Calculated properties

Crystal & Space group & System & Functional & Result \\
\hline
tetragonal chromium germanide CrGe$_2$ & I4/mmm, no. 139 & fixed CrSi$_2$ cell & HSE & electronic density of states near the Fermi level (within about 0.2 eV) 0.028 states/eV per atom \\
FrCsAt2 & P4/mmm & - & r2SCANh & excess enthalpy over a mechanical mixture of Pm$\bar{3}$m FrAt and Pm$\bar{3}$m CsAt 0.915 meV per atom \\
Nb4Mo & I4/m & -0.5% biaxial strain in the (001) plane & HSEsol & average volume per atom 16.9 A^3/atom \\
tetragonal magnesium scandium vanadium nitride MgScV$_2$N & P4/mmm, no. 123 & - & r²SCAN & density ρ 4.322 g/cc; average nearest-neighbor distance ⟨d$_{NN}$⟩ 2.207 Å; unit cell dimension a 3.983 Å; c 4.485 Å; V-site bond length averaged over the 2 nearest neighbours 1.991 Å \\